Relaxed structures from a DFT study of the ligand transfer F* + HfCl4 → Cl* + HfFCl3, which hands Cl to a top Li atom (originally bonded to 5 F) on LiF(100)

They can include metastable forms and reference structures, such as a clean host or a free molecule. Learned potentials proposed many of the starting structures, and made any amorphous part.

A slab (Cl4F75HfLi75), relaxed in r2SCAN+rVV10 with the first 60 atoms held:
155
Lattice="11.5842 0 0 -5.4514 10.2214 0 0 0 25" pbc="T T F"
F 0 0 6
F 2.726 0.682 6
F 5.452 1.363 6
F 8.177 2.044 6
F -0.681 2.726 6
F 2.045 3.407 6
F 4.77 4.088 6
F 7.496 4.77 6
F -1.363 5.451 6
F 1.363 6.133 6
F 4.089 6.814 6
F 6.814 7.496 6
F -2.044 8.177 6
F 0.682 8.859 6
F 3.407 9.54 6
Li 7.155 0.34 6.057
Li 9.881 1.022 6.057
Li 1.022 1.703 6.057
Li 3.748 2.385 6.057
Li 6.473 3.066 6.057
Li 9.199 3.748 6.058
Li 0.341 4.429 6.057
Li 3.066 5.111 6.057
Li 5.792 5.792 6.057
Li -3.066 6.473 6.057
Li -0.341 7.155 6.058
Li 2.385 7.836 6.057
Li 5.111 8.518 6.057
Li -3.748 9.199 6.057
Li -1.022 9.881 6.058
Li 0 0 7.998
F 7.155 0.341 8.009
Li 2.725 0.681 7.998
F 9.881 1.022 8.008
Li 5.451 1.363 7.999
F 1.023 1.704 8.008
Li 8.177 2.044 7.998
F 3.748 2.385 8.009
Li -0.682 2.725 7.998
F 6.474 3.067 8.008
Li 2.044 3.407 7.998
F 9.2 3.748 8.008
Li 4.77 4.088 7.998
F 0.341 4.429 8.008
Li 7.495 4.77 7.998
F 3.067 5.111 8.009
Li -1.363 5.451 7.998
F 5.793 5.792 8.008
Li 1.363 6.133 7.998
F -3.066 6.474 8.008
Li 4.088 6.814 7.998
F -0.34 7.155 8.008
Li 6.814 7.495 7.998
F 2.385 7.837 8.009
Li -2.045 8.177 7.998
F 5.111 8.518 8.008
Li 0.681 8.858 7.998
F -3.747 9.199 8.008
Li 3.407 9.54 7.998
F -1.022 9.881 8.008
Li 7.156 0.34 9.996
F 2.729 0.679 9.991
Li 9.881 1.018 9.995
F 5.457 1.373 9.999
Li 1.028 1.7 9.993
F 8.175 2.054 9.996
Li 3.749 2.387 9.999
F -0.684 2.728 9.994
Li 6.465 3.057 9.989
F 2.048 3.406 9.99
Li 9.211 3.741 9.983
F 4.781 4.092 10.001
Li 0.344 4.431 9.996
F 7.494 4.771 9.973
Li 3.067 5.106 9.999
F -1.373 5.45 9.996
Li 5.78 5.8 9.989
F 1.362 6.131 9.99
Li -3.062 6.486 9.989
F 4.094 6.811 9.997
Li -0.34 7.155 9.997
F 6.816 7.485 10.002
Li 2.38 7.84 9.992
F -2.051 8.168 9.998
Li 5.115 8.52 9.999
F 0.677 8.861 9.987
Li -3.749 9.198 10
F 3.408 9.542 9.99
Li -1.023 9.881 9.997
F -5.448 10.219 9.99
Li 7.489 4.775 11.846
F 7.155 0.35 11.973
Li 2.731 0.678 11.994
F 9.888 1.027 11.968
Li 5.453 1.364 11.995
F 1.029 1.7 11.971
Li 8.172 2.05 11.997
F 3.755 2.387 11.979
Li -0.664 2.715 11.979
F 6.495 3.107 12.028
Li 2.052 3.406 11.99
F 9.169 3.767 12
Li 4.78 4.088 12.024
F 0.34 4.421 11.969
F 3.068 5.109 11.974
Li -1.37 5.454 11.998
F 5.824 5.773 12.028
Li 1.359 6.133 11.987
F -3.092 6.436 12.03
Li 4.074 6.824 11.979
F -0.348 7.151 11.974
Li 6.82 7.488 12.023
F 2.372 7.845 11.958
Li -2.044 8.176 11.998
F 5.114 8.518 11.974
Li 0.676 8.862 11.989
F -3.746 9.192 11.98
Li 3.405 9.544 11.987
F -1.022 9.881 11.967
Li -5.446 10.216 11.99
Li 7.162 0.329 13.946
Li 9.888 1.006 13.931
Li 1.033 1.697 13.938
F 8.205 2.081 13.935
Li 3.735 2.381 13.948
Li 9.32 3.676 13.943
Li 0.36 4.431 13.932
Li 3.048 5.111 13.945
F -1.381 5.41 13.936
F 4.038 6.845 13.913
Li -0.328 7.155 13.947
Li 2.372 7.844 13.926
Li 5.102 8.535 13.945
Li -3.75 9.213 13.949
Li -1.017 9.88 13.938
F 2.722 0.684 13.98
F 5.441 1.334 13.963
F -0.654 2.709 13.981
F 2.049 3.41 13.978
F 4.779 4.088 13.993
Li 5.66 5.872 14.015
F 1.348 6.128 13.975
F 6.819 7.489 13.994
F -2.023 8.201 13.965
F 0.689 8.855 13.973
F 3.405 9.556 13.975
F 6.134 10.217 13.977
Li 6.42 2.95 14.078
Li -2.989 6.575 14.081
F 7.398 4.828 14.754
Cl 6.904 2.611 16.692
Cl 5.197 6.144 16.653
Cl -2.467 6.312 16.693
Hf 7.188 4.953 16.879
Cl 7.284 4.894 19.208

A slab (Cl4F75HfLi75), relaxed in r2SCAN+rVV10 with the first 60 atoms held:
155
Lattice="11.5842 0 0 -5.4514 10.2214 0 0 0 25" pbc="T T F"
F 0 0 6
F 2.726 0.682 6.001
F 5.452 1.363 6.001
F 8.177 2.044 6.001
F -0.681 2.726 6
F 2.045 3.407 6.001
F 4.77 4.088 6
F 7.496 4.77 6
F -1.363 5.451 6
F 1.363 6.133 6.001
F 4.089 6.814 6
F 6.814 7.496 6
F -2.044 8.177 6
F 0.682 8.859 6
F 3.407 9.54 6
Li 7.155 0.34 6.057
Li 9.881 1.022 6.057
Li 1.022 1.703 6.057
Li 3.748 2.385 6.057
Li 6.473 3.066 6.057
Li 9.199 3.748 6.058
Li 0.341 4.429 6.057
Li 3.066 5.111 6.057
Li 5.792 5.792 6.057
Li -3.066 6.473 6.057
Li -0.341 7.155 6.058
Li 2.385 7.836 6.057
Li 5.111 8.518 6.057
Li -3.748 9.199 6.057
Li -1.022 9.881 6.058
Li 0 0 7.998
F 7.155 0.341 8.009
Li 2.725 0.681 7.998
F 9.881 1.022 8.008
Li 5.451 1.363 7.999
F 1.023 1.704 8.008
Li 8.177 2.044 7.998
F 3.748 2.385 8.009
Li -0.682 2.725 7.998
F 6.474 3.067 8.008
Li 2.044 3.407 7.998
F 9.2 3.748 8.008
Li 4.77 4.088 7.998
F 0.341 4.429 8.008
Li 7.495 4.77 7.998
F 3.067 5.111 8.009
Li -1.363 5.451 7.998
F 5.793 5.792 8.008
Li 1.363 6.133 7.998
F -3.066 6.474 8.008
Li 4.088 6.814 7.998
F -0.34 7.155 8.008
Li 6.814 7.495 7.998
F 2.385 7.837 8.009
Li -2.045 8.177 7.998
F 5.111 8.518 8.008
Li 0.681 8.858 7.998
F -3.747 9.199 8.008
Li 3.407 9.54 7.998
F -1.022 9.881 8.008
F 0.001 0.002 9.992
Li 7.155 0.341 9.994
F 2.725 0.68 9.992
Li 9.884 1.021 9.999
F 5.453 1.362 9.989
Li 1.021 1.7 10
F 8.184 2.055 9.996
Li 3.753 2.382 9.995
F -0.683 2.736 10
Li 6.471 3.068 9.999
F 2.041 3.409 9.997
Li 9.193 3.737 9.988
F 4.771 4.09 9.992
Li 0.355 4.421 9.985
F 7.506 4.774 10
Li 3.069 5.113 10
F -1.363 5.451 9.969
Li 5.79 5.79 9.999
F 1.353 6.129 10
Li -3.081 6.482 9.985
F 4.088 6.813 9.992
Li -0.334 7.166 9.988
F 6.818 7.494 9.996
Li 2.388 7.834 9.999
F -2.042 8.167 10
Li 5.105 8.521 9.994
F 0.675 8.848 9.996
Li -3.747 9.203 9.999
F 3.406 9.541 9.988
Li -1.025 9.882 9.999
Li -1.363 5.451 11.834
F 7.155 0.341 11.949
Li -0.004 0.006 11.994
Li 2.73 0.676 11.995
F 9.886 1.03 11.974
Li 5.456 1.36 11.994
F 1.027 1.709 11.978
Li 8.174 2.039 11.985
F 3.754 2.381 11.972
Li -0.689 2.727 12.012
F 6.478 3.075 11.975
Li 2.068 3.393 11.981
F 9.226 3.791 12.031
Li 4.777 4.088 11.995
F 0.312 4.447 12.007
Li 7.502 4.763 12.012
F 3.064 5.104 11.979
F 5.795 5.799 11.978
Li 1.358 6.139 12.012
F -3.037 6.456 12.007
Li 4.082 6.815 11.994
F -0.367 7.111 12.031
Li 6.791 7.51 11.98
F 2.381 7.828 11.975
Li -2.036 8.175 12.012
F 5.104 8.522 11.97
Li 0.685 8.864 11.985
F -3.752 9.194 11.978
Li 3.403 9.542 11.993
F -1.028 9.873 11.975
Li 7.155 0.341 13.929
F 8.151 2 13.915
Li 3.761 2.377 13.946
Li 0.477 4.348 13.928
Li -3.205 6.556 13.928
Li 5.098 8.526 13.946
F 0.708 8.903 13.915
F -0.001 0.012 13.981
F 2.727 0.669 13.982
Li 9.88 1.008 13.961
F 5.443 1.368 13.975
Li 1.029 1.684 13.953
F -0.659 2.763 13.971
Li 6.462 3.059 13.962
F 2.078 3.387 13.978
F 4.782 4.093 13.982
F 7.52 4.807 13.972
Li 3.087 5.114 13.953
Li 5.771 5.789 13.952
F 1.341 6.096 13.971
F 4.078 6.81 13.981
F 6.78 7.516 13.974
Li 2.397 7.844 13.961
F -2.066 8.138 13.972
Li -3.755 9.219 13.953
F 3.416 9.535 13.975
Li -1.021 9.894 13.961
Li 9.114 3.604 14.091
Li -0.254 7.298 14.091
F -1.36 5.449 14.783
Cl 8.986 3.39 16.58
Cl -0.129 7.513 16.58
Hf -1.36 5.449 16.828
Cl 0.368 4.416 17.992
Cl -3.078 6.478 18.008

A slab (Cl4F75HfLi75), relaxed in r2SCAN+rVV10 with the first 60 atoms held:
155
Lattice="11.5842 0 0 -5.4514 10.2214 0 0 0 25" pbc="T T F"
F 0 0 6
F 2.726 0.682 6.001
F 5.452 1.363 6.001
F 8.177 2.044 6.001
F -0.681 2.726 6
F 2.045 3.407 6.001
F 4.77 4.088 6
F 7.496 4.77 6
F -1.363 5.451 6
F 1.363 6.133 6.001
F 4.089 6.814 6
F 6.814 7.496 6
F -2.044 8.177 6
F 0.682 8.859 6
F 3.407 9.54 6
Li 7.155 0.34 6.057
Li 9.881 1.022 6.057
Li 1.022 1.703 6.057
Li 3.748 2.385 6.057
Li 6.473 3.066 6.057
Li 9.199 3.748 6.058
Li 0.341 4.429 6.057
Li 3.066 5.111 6.057
Li 5.792 5.792 6.057
Li -3.066 6.473 6.057
Li -0.341 7.155 6.058
Li 2.385 7.836 6.057
Li 5.111 8.518 6.057
Li -3.748 9.199 6.057
Li -1.022 9.881 6.058
Li 0 0 7.998
F 7.155 0.341 8.009
Li 2.725 0.681 7.998
F 9.881 1.022 8.008
Li 5.451 1.363 7.999
F 1.023 1.704 8.008
Li 8.177 2.044 7.998
F 3.748 2.385 8.009
Li -0.682 2.725 7.998
F 6.474 3.067 8.008
Li 2.044 3.407 7.998
F 9.2 3.748 8.008
Li 4.77 4.088 7.998
F 0.341 4.429 8.008
Li 7.495 4.77 7.998
F 3.067 5.111 8.009
Li -1.363 5.451 7.998
F 5.793 5.792 8.008
Li 1.363 6.133 7.998
F -3.066 6.474 8.008
Li 4.088 6.814 7.998
F -0.34 7.155 8.008
Li 6.814 7.495 7.998
F 2.385 7.837 8.009
Li -2.045 8.177 7.998
F 5.111 8.518 8.008
Li 0.681 8.858 7.998
F -3.747 9.199 8.008
Li 3.407 9.54 7.998
F -1.022 9.881 8.008
Li 7.143 0.334 9.979
F 2.727 0.682 9.984
Li 9.897 1.02 9.978
F 5.466 1.368 9.998
Li 1.031 1.706 9.999
F 8.18 2.039 9.974
Li 3.74 2.391 9.997
F -0.693 2.719 9.998
Li 6.463 3.082 9.99
F 2.043 3.413 9.985
Li 9.202 3.762 9.988
F 4.777 4.091 10
Li 0.348 4.435 9.996
F 7.496 4.76 9.999
Li 3.067 5.116 10.002
F -1.37 5.438 9.991
Li 5.793 5.793 10.007
F 1.368 6.143 9.99
Li -3.071 6.47 10.004
F 4.09 6.82 9.996
Li -0.345 7.148 9.993
F 6.808 7.491 9.998
Li 2.389 7.828 9.997
F -2.042 8.169 9.983
Li 5.114 8.506 9.999
F 0.692 8.868 9.995
Li -3.74 9.191 9.993
F 3.405 9.552 9.992
Li -1.03 9.88 9.999
F 6.121 10.22 9.995
Li 8.178 2.044 11.848
F -0.348 7.137 11.949
F -3.732 9.177 11.949
Li 3.408 9.545 11.928
F 7.203 0.371 12.046
Li 2.727 0.68 11.994
F 9.83 1.021 12.044
Li 5.433 1.376 11.981
F 1.022 1.703 11.961
F 3.741 2.404 11.959
Li -0.669 2.739 11.98
F 6.512 3.052 12.017
Li 2.039 3.409 11.995
F 9.171 3.708 12.015
Li 4.759 4.1 12.002
F 0.342 4.443 11.959
Li 7.498 4.756 12.027
F 3.065 5.125 11.981
Li -1.36 5.451 11.995
F 5.795 5.787 11.997
Li 1.367 6.142 12.002
F -3.069 6.451 11.986
Li 4.082 6.832 12.023
Li 6.813 7.49 12.006
F 2.408 7.871 12.001
Li -2.037 8.175 11.991
F 5.079 8.529 12.002
Li 0.672 8.837 11.97
F -1.019 9.886 11.96
Li -5.426 10.201 11.968
F 0.665 8.792 13.849
F -5.4 10.158 13.85
F 5.429 1.427 13.884
Li 3.72 2.382 13.94
F -0.685 2.783 13.881
Li 0.366 4.433 13.942
Li -0.35 7.153 13.939
Li -3.726 9.194 13.936
Li 6.919 0.264 13.995
F 2.733 0.68 13.969
Li 10.129 1.057 13.991
Li 1.053 1.699 14
Li 6.351 3.122 14.038
F 2.045 3.404 13.973
Li 9.28 3.841 14.041
F 4.748 4.121 13.994
F 7.513 4.692 14.021
Li 3.058 5.117 13.969
F -1.358 5.474 13.985
Li 5.779 5.805 13.975
F 1.363 6.118 13.984
Li -3.061 6.486 13.961
F 4.081 6.853 13.992
F 6.828 7.46 13.994
F -2.05 8.176 13.969
Li -1.049 9.868 13.996
Li 2.345 7.781 14.07
Li 5.178 8.481 14.07
F 3.375 9.683 14.449
F 8.242 1.829 14.873
Cl 6.202 0.001 16.404
Cl 10.899 1.168 16.403
Hf 8.575 0.486 16.494
Cl 3.667 8.522 17.231
Cl 8.238 1.842 18.361

A slab (Cl4F75HfLi75), relaxed in r2SCAN+rVV10 with the first 60 atoms held:
155
Lattice="11.5842 0 0 -5.4514 10.2214 0 0 0 25" pbc="T T F"
F 0 0 6
F 2.726 0.682 6
F 5.452 1.363 6
F 8.177 2.044 6
F -0.681 2.726 6
F 2.045 3.407 6
F 4.77 4.088 6
F 7.496 4.77 6
F -1.363 5.451 6
F 1.363 6.133 6
F 4.089 6.814 6
F 6.814 7.496 6
F -2.044 8.177 6
F 0.682 8.859 6
F 3.407 9.54 6
Li 7.155 0.34 6.057
Li 9.881 1.022 6.057
Li 1.022 1.703 6.057
Li 3.748 2.385 6.057
Li 6.473 3.066 6.057
Li 9.199 3.748 6.058
Li 0.341 4.429 6.057
Li 3.066 5.111 6.057
Li 5.792 5.792 6.057
Li -3.066 6.473 6.057
Li -0.341 7.155 6.058
Li 2.385 7.836 6.057
Li 5.111 8.518 6.057
Li -3.748 9.199 6.057
Li -1.022 9.881 6.058
Li 0 0 7.998
F 7.155 0.341 8.009
Li 2.725 0.681 7.998
F 9.881 1.022 8.008
Li 5.451 1.363 7.999
F 1.023 1.704 8.008
Li 8.177 2.044 7.998
F 3.748 2.385 8.009
Li -0.682 2.725 7.998
F 6.474 3.067 8.008
Li 2.044 3.407 7.998
F 9.2 3.748 8.008
Li 4.77 4.088 7.998
F 0.341 4.429 8.008
Li 7.495 4.77 7.998
F 3.067 5.111 8.009
Li -1.363 5.451 7.998
F 5.793 5.792 8.008
Li 1.363 6.133 7.998
F -3.066 6.474 8.008
Li 4.088 6.814 7.998
F -0.34 7.155 8.008
Li 6.814 7.495 7.998
F 2.385 7.837 8.009
Li -2.045 8.177 7.998
F 5.111 8.518 8.008
Li 0.681 8.858 7.998
F -3.747 9.199 8.008
Li 3.407 9.54 7.998
F -1.022 9.881 8.008
Li 7.169 0.337 9.992
F 2.732 0.686 9.988
Li 9.88 1.024 9.999
F 5.453 1.367 9.971
Li 1.019 1.702 9.995
F 8.169 2.04 9.992
Li 3.74 2.394 9.991
F -0.68 2.723 9.982
Li 6.478 3.078 9.993
F 2.054 3.411 10.001
Li 9.203 3.743 9.993
F 4.769 4.09 10.007
Li 0.339 4.431 9.995
F 7.485 4.768 9.997
Li 3.065 5.104 10.003
F -1.363 5.451 9.98
Li 5.794 5.788 10.002
F 1.374 6.135 9.999
Li -3.066 6.477 9.991
F 4.088 6.812 9.993
Li -0.338 7.151 9.995
F 6.805 7.491 9.996
Li 2.379 7.837 10.001
F -2.04 8.186 9.985
Li 5.116 8.523 9.999
F 0.688 8.864 9.998
Li -3.751 9.199 9.995
F 3.403 9.534 10.006
Li -1.027 9.874 9.984
F 6.129 10.215 9.993
Li 5.455 1.376 11.852
F -3.057 6.48 11.945
Li 4.089 6.811 11.914
Li 0.004 0.005 11.99
F 7.116 0.363 12.011
Li 2.726 0.683 11.984
F 9.884 1.024 11.965
F 1.022 1.705 11.965
Li 8.171 2.042 12.008
F 3.771 2.36 12.003
Li -0.685 2.725 11.983
F 6.463 3.04 12.006
Li 2.034 3.402 11.991
F 9.198 3.743 11.958
Li 4.77 4.077 12.049
F 0.336 4.424 11.958
Li 7.506 4.777 11.978
F 3.078 5.126 12.03
Li -1.365 5.448 11.975
F 5.765 5.801 12.028
Li 1.362 6.131 12.013
F -0.346 7.162 11.954
Li 6.815 7.497 12.011
F 2.409 7.823 12.022
Li -2.046 8.175 11.972
F 5.103 8.494 12.017
Li 0.681 8.864 11.993
F -3.742 9.205 11.956
Li 3.415 9.535 12.018
F -1.001 9.916 11.99
F 2.751 0.655 13.922
Li 9.876 1.052 13.936
Li 1.006 1.699 13.946
Li 9.211 3.758 13.939
Li 0.301 4.428 13.93
F 7.553 4.811 13.916
F 1.294 6.117 13.949
Li -3.038 6.491 13.917
Li -0.36 7.127 13.921
F 6.88 7.525 13.946
F 0.641 8.874 13.933
Li -3.729 9.2 13.925
F 3.425 9.587 13.938
F 0.026 0.034 13.98
Li 7.243 0.292 14.026
F 8.169 2.044 13.969
Li 3.638 2.391 14.028
F -0.699 2.73 13.969
Li 6.568 3.194 14.031
F 1.994 3.383 13.968
F 4.768 3.982 13.966
Li 2.981 4.99 14.035
F -1.37 5.45 13.958
Li 5.932 5.755 14.039
Li 2.253 7.888 14.039
F -2.032 8.165 13.965
Li 5.185 8.642 14.03
Li -1.068 9.796 13.956
F 5.475 1.346 14.613
Cl 4.09 6.803 15.036
F 6.63 3.288 16.009
Hf 5.712 1.776 16.722
Cl 3.356 1.869 16.73
Cl 1.495 9.993 16.744
Cl 6.034 2.344 18.958

A slab (Cl4F75HfLi75), relaxed in r2SCAN+rVV10 with the first 60 atoms held:
155
Lattice="11.5842 0 0 -5.4514 10.2214 0 0 0 25" pbc="T T F"
F 0 0 6
F 2.726 0.682 6
F 5.452 1.363 6
F 8.177 2.044 6
F -0.681 2.726 6
F 2.045 3.407 6
F 4.77 4.088 6
F 7.496 4.77 6
F -1.363 5.451 6
F 1.363 6.133 6
F 4.089 6.814 6
F 6.814 7.496 6
F -2.044 8.177 6
F 0.682 8.859 6
F 3.407 9.54 6
Li 7.155 0.34 6.057
Li 9.881 1.022 6.057
Li 1.022 1.703 6.057
Li 3.748 2.385 6.057
Li 6.473 3.066 6.057
Li 9.199 3.748 6.058
Li 0.341 4.429 6.057
Li 3.066 5.111 6.057
Li 5.792 5.792 6.057
Li -3.066 6.473 6.057
Li -0.341 7.155 6.058
Li 2.385 7.836 6.057
Li 5.111 8.518 6.057
Li -3.748 9.199 6.057
Li -1.022 9.881 6.058
Li 0 0 7.998
F 7.155 0.341 8.009
Li 2.725 0.681 7.998
F 9.881 1.022 8.008
Li 5.451 1.363 7.999
F 1.023 1.704 8.008
Li 8.177 2.044 7.998
F 3.748 2.385 8.009
Li -0.682 2.725 7.998
F 6.474 3.067 8.008
Li 2.044 3.407 7.998
F 9.2 3.748 8.008
Li 4.77 4.088 7.998
F 0.341 4.429 8.008
Li 7.495 4.77 7.998
F 3.067 5.111 8.009
Li -1.363 5.451 7.998
F 5.793 5.792 8.008
Li 1.363 6.133 7.998
F -3.066 6.474 8.008
Li 4.088 6.814 7.998
F -0.34 7.155 8.008
Li 6.814 7.495 7.998
F 2.385 7.837 8.009
Li -2.045 8.177 7.998
F 5.111 8.518 8.008
Li 0.681 8.858 7.998
F -3.747 9.199 8.008
Li 3.407 9.54 7.998
F -1.022 9.881 8.008
Li 7.159 0.342 10.001
F 2.727 0.681 9.979
Li 9.874 1.02 10.001
F 5.456 1.371 9.991
Li 1.027 1.701 9.991
F 8.177 2.052 9.993
Li 3.748 2.384 9.996
F -0.684 2.728 9.989
Li 6.468 3.053 9.993
F 2.05 3.416 9.993
Li 9.212 3.739 9.984
F 4.775 4.1 10.001
Li 0.342 4.435 10
F 7.491 4.773 9.974
Li 3.061 5.101 9.999
F -1.369 5.449 9.993
Li 5.791 5.791 9.979
F 1.372 6.137 10
Li -3.057 6.483 9.991
F 4.094 6.811 9.99
Li -0.339 7.152 10.001
F 6.807 7.487 10.002
Li 2.374 7.843 9.997
F -2.05 8.168 9.99
Li 5.114 8.53 9.997
F 0.686 8.855 9.995
Li -3.747 9.203 9.995
F 3.407 9.531 9.999
Li -1.022 9.881 9.995
F 6.127 10.214 9.993
Li 7.504 4.76 11.855
Li 4.082 6.819 11.891
Li 0.004 0.006 11.991
F 7.15 0.346 11.971
Li 2.73 0.678 11.982
F 9.881 1.029 11.968
Li 5.451 1.364 11.989
F 1.031 1.699 11.953
Li 8.161 2.056 12.015
F 3.745 2.382 11.962
Li -0.666 2.717 11.972
F 6.495 3.099 12
Li 2.044 3.402 11.99
F 9.172 3.767 12.003
Li 4.777 4.073 12.018
F 0.339 4.426 11.966
F 3.086 5.141 12.021
Li -1.372 5.458 12.008
F 5.803 5.786 12.037
Li 1.361 6.132 12.018
F -3.084 6.435 12.004
F -0.347 7.157 11.969
Li 6.827 7.504 12.001
F 2.409 7.822 12.027
Li -2.044 8.179 11.988
F 5.09 8.49 12.018
Li 0.673 8.863 11.996
F -3.746 9.204 11.959
Li 3.406 9.545 12.02
F -1.024 9.879 11.954
Li 7.154 0.352 13.942
Li 9.873 1.041 13.944
Li 1.031 1.698 13.931
Li 3.742 2.354 13.939
F -0.649 2.71 13.919
F 4.782 4.05 13.922
Li 0.328 4.429 13.942
Li -0.35 7.146 13.943
F 6.855 7.51 13.9
Li -3.725 9.213 13.94
Li -1.026 9.877 13.937
F 0.019 0.026 13.98
F 2.725 0.678 13.964
F 5.428 1.312 13.951
F 8.166 2.088 13.979
F 2.035 3.378 13.98
Li 9.322 3.685 13.965
Li 2.998 4.987 14.028
F -1.393 5.446 13.976
Li 5.857 5.776 13.974
F 1.302 6.112 13.955
Li 2.268 7.903 14.034
F -2.018 8.206 13.955
Li 5.185 8.643 14.032
F 0.664 8.866 13.982
F 3.394 9.608 13.958
Li 6.356 2.927 14.141
Li -3.007 6.604 14.079
F 7.53 4.809 14.583
Cl 4.1 6.808 15.083
F 6.304 3.201 16.095
Cl 9.67 3.411 16.718
Hf 7.611 4.488 16.71
Cl -3.539 6.826 16.705
Cl 6.869 4.389 18.909
